Calculated properties

Crystal, Symmetry, Case, Method, Remark, Result
alpha-quartz SiO2, P3221, "N on O's site next to S on O's site, charge -1, atom: S with 2 Si at 2.05 to 2.14 Å, part of the defect", HSE06 ΔSCF on r²SCAN geometries, "such values missed their lab check, which had only other elements", S 2p core-level binding energy shift relative to substitutional S on the O site in charge state 0 -1.36 eV
2H-MoS2, "P6_3/mmc, no. 194", "substitutional phosphorus impurity at the sulfur site, 2H polytype, at the measured lattice, charge -1, atom: S with 3 Mo at 2.39 Å, 3.2 Å from the defect", r²SCAN ΔSCF, "such values missed their lab check, which had only other elements", S 2p BE shift vs. pristine crystal -0.47 eV; initial-state S 2p binding-energy shift with respect to the pristine crystal -0.49 eV; final-state relaxation contribution to the S 2p BE shift from the perfect-lattice value 0.02 eV
diamond cubic Si, "Fd-3m, no. 227", "substitutional indium impurity adjacent to a substitutional sulfur impurity, charge +1, atom: S with 3 Si at 2.35 to 2.36 Å and 1 In at 2.73 Å, part of the defect", r²SCAN ΔSCF, "such values missed their lab check, which had only other elements; one k-point can split like atoms by about 0.3 eV; less sure, as charge may have moved towards the hole", S 2p core-level binding energy shift relative to substitutional S on the Si site in charge state 0 0.84 eV; core-hole screening contribution to the S 2p binding-energy shift with respect to substitutional S_Si with charge 0 0.27 eV
single-layer WS2 with an amorphous HfO2 overlayer, -, S atom (bonded to 3 W at 2.39 to 2.41 Å and 1 Hf at 2.94 Å; 1.5 Å into the monolayer WS2 from the interface) in a stack, r²SCAN ΔSCF on HSE06+D3(BJ) geometries, atoms' shifts narrowly missed their lab check; one small model of the interface, core-level S 2p binding-energy shift (relative to the mean line inside the monolayer WS2) 0.34 eV
2H-WS2, "P6_3/mmc, no. 194", "substitutional carbon impurity at the sulfur site adjacent to hydrogen at an interstitial site, 2H polytype, at the measured lattice, charge -1, atom: S with 3 W at 2.40 Å and 1 C at 2.77 Å, 2.8 Å from the defect", PBEsol ΔSCF on r²SCAN geometries, "such values missed their lab check, which had only other elements", S 2p BE shift vs. pristine crystal -0.54 eV
β-Si3N4, P63/m, "S on N's site, charge -3, on the N site with 3 Si at 1.73 to 1.74 Å, atom: S with 2 Si at 2.20 to 2.27 Å and 4 N at 2.64 to 2.81 Å, part of the defect", r²SCAN ΔSCF, "such values missed their lab check, which had only other elements", S 2p core-level binding energy shift relative to substitutional S on the N site in charge state +1 -4.93 eV; S 2p initial-state CLS vs. S_N (q = +1) -4.40 eV; core-hole screening contribution to the S 2p binding-energy shift with respect to substitutional S_N with charge +1 -0.53 eV
monoclinic HfO2, -, "substitutional nitrogen impurity at the oxygen site adjacent to a substitutional sulfur impurity at the oxygen site, charge +1, on the O site with 3 Hf at 2.04 to 2.14 Å, atom: S with 1 N at 1.72 Å and 5 Hf at 2.42 to 3.27 Å, part of the defect", r²SCAN ΔSCF, "such values missed their lab check, which had only other elements", S 2p core-level binding energy shift relative to substitutional S on the O site in charge state 0 2.12 eV; S 2p initial-state CLS vs. S_O (q = 0) 2.11 eV; core-hole screening contribution to the S 2p binding-energy shift with respect to substitutional S_O with charge 0 0.01 eV
4H-SiC, P63mc, "S on C's site, 4H polytype, charge 0, on the C site with 4 Si at 1.88 to 1.90 Å, atom: S with 4 Si at 2.16 to 2.49 Å, part of the defect", HSE06 ΔSCF on r²SCAN geometries, "such values missed their lab check, which had only other elements", S 2p core-level binding energy shift relative to substitutional S on the C site in charge state +2 -1.45 eV